First-principles data

When the (111) surface of TaNiB2 [Cmcm] (no spin) is calculated with GGA-PBEsol, the electron work function is 4.71 eV.
We ran r²SCAN on the (0001) surface of Sc2TiC2 [P-3m1] and found that its electron work function is 3.80 eV.
When the (310) surface of ScHf$_6$Zr$_3$N$_{12}$ [No. 10] is calculated with LDA, the electron work function is 3.02 eV.
We ran r²SCAN on the (10$\bar{1}$) surface of Hf$_2$NbC$_2$ [No. 15] and found that its electron work function is 3.58 eV.
We ran r²SCAN on the (0001) surface of AlTi$_6$O$_3$ [No. 194] and found that its electron work function is 4.55 eV.
When the (10$\bar{1}$1) surface of ScPtP [No. 189] is calculated with r²SCAN, the electron work function is 3.54 eV.
We ran r²SCAN on the (113) surface of Ta$_8$CuAu$_3$ [No. 123] and found that its electron work function is 4.37 eV.
We ran r²SCAN on the (10$\bar{1}$1) surface of W$_2$OsN [No. 194] and found that its electron work function is 4.92 eV.
When the (0001) surface of Fe2Co3NiCuTe [R-3m] is calculated with r²SCAN, the electron work function is 4.35 eV.
When the (001) surface of LuNi [No. 62] (spin-unpolarized) is calculated with r²SCAN, the electron work function is 3.23 eV.
When the (301) surface of Pt8Sb [I4/mmm] is calculated with r²SCAN, the electron work function is 5.47 eV.
When the (101) surface of TmCoGa5 [P4/mmm] (no spin) is calculated with r²SCAN, the electron work function is 3.69 eV.
We ran r²SCAN on the (331) surface of Heusler Ni$_2$TaAl (spin-unpolarized) and found that its electron work function is 4.59 eV.
When the (20$\bar{2}$3) surface of NiAs-type manganese arsenide is calculated with r²SCAN, the electron work function is 4.36 eV.
We ran r²SCAN on the (101) surface of Zr$_2$W$_3$Re [No. 51] and found that its electron work function is 3.07 eV.
We ran GGA-PBEsol on the (0001) surface of Ti5Ta2Si2N10 [P-3m1] and found that its electron work function is 5.37 eV.
When the (120) surface of Sc5Pd9ZnSn4 [I-4] is calculated with r²SCAN, the electron work function is 4.00 eV.
We ran r²SCAN+rVV10 on the (110) surface of Tb$_5$Ag$_2$Sb [No. 69] and found that its electron work function is 3.47 eV.
We ran GGA-PBEsol on the (21$\bar{3}$0) surface of Zr$_3$Ta$_2$Zn$_3$C [No. 193] and found that its electron work function is 4.52 eV.
When the (10$\bar{1}$0) surface of ScTa$_3$N$_4$ [No. 164] is calculated with r²SCAN, the electron work function is 3.34 eV.
When the (10$\bar{1}$0) surface of LaNi$_2$Zn$_3$ [No. 191] (spin-unpolarized) is calculated with r²SCAN, the electron work function is 3.85 eV.
When the (111) surface of cubic Laves phase HfW$_2$ is calculated with GGA-PBEsol, the electron work function is 3.25 eV.
We ran GGA-PBEsol on the (010) surface of NbW$_2$B [No. 63] and found that its electron work function is 5.09 eV.
We ran r²SCAN on the (10$\bar{1}$1) surface of Nb$_5$WOs$_2$ [No. 166] and found that its electron work function is 3.62 eV.
When the (0001) surface of Zr2N2Te [P63/mmc] is calculated with r²SCAN+rVV10, the electron work function is 5.23 eV.
We ran r²SCAN on the (10$\bar{1}$2) surface of Ta$_2$VC$_3$ [No. 164] and found that its electron work function is 3.81 eV.
We ran r²SCAN on the (212) surface of MgZrAl$_2$ [No. 123] and found that its electron work function is 3.93 eV.
When the (113) surface of LuTi2Ni4Pd5 [P4/mmm] (no spin) is calculated with r²SCAN, the electron work function is 4.58 eV.
When the (101) surface of SrLa$_2$Al$_3$O$_9$ [No. 123] is calculated with r²SCAN, the electron work function is 5.33 eV.
When the (221) surface of L12 Cu3Au [Pm-3m] is calculated with r²SCAN, the electron work function is 4.69 eV.
We ran r²SCAN on the (10$\bar{1}$0) surface of ScWCN [No. 186] and found that its electron work function is 3.73 eV.
When the (011) surface of Ni$_5$Be$_4$Si$_2$ [No. 71] (spin-unpolarized) is calculated with LDA, the electron work function is 4.81 eV.